Calculations on trigonal Al5Ru [P-3m1, No. 164] with PBEsol+DMFT yield a calculated band gap of 0.00 eV.
With GW (G0W0@PBEsol), we obtain for orthorhombic SnSrO3 [Imma, No. 74] (+3.6% uniaxial strain along [010], other dimensions held) a calculated band gap of 2.95 eV. Experiment gives SnSrO3 (Pnma) an optical gap of 3.88 eV (298 K, direct allowed, undoped sample, UV-visible absorption).
With rev-vdW-DF2, we obtain for monoclinic SnHgCu2SeTe3 [Cm, No. 8] a calculated band gap of 0.00 eV.
Calculations on tetragonal InPd3Mg4 [P4/mmm, No. 123] (+1.2% uniaxial strain along [001]) with optB88-vdW yield a calculated band gap of 0.00 eV.
Calculations on cubic Mn6LuSe8 [Fm-3m, No. 225] (-1% uniaxial strain along [111]) with HSE06 (remark: not the ground state) yield a calculated band gap of 0.00 eV.
With SCAN, we obtain for monoclinic W6Mo [C2/m, No. 12] (at 6 GPa) a calculated band gap of 0.00 eV.
With HSE06, we obtain for La4Pt2Pd2As3P [Pmm2] a calculated band gap of 0.00 eV.
With CAM-B3LYP, we obtain for trigonal ZnCd3S3Te [P3m1, No. 156] (-2% uniaxial strain along [11-20]) a calculated band gap of 3.03 eV.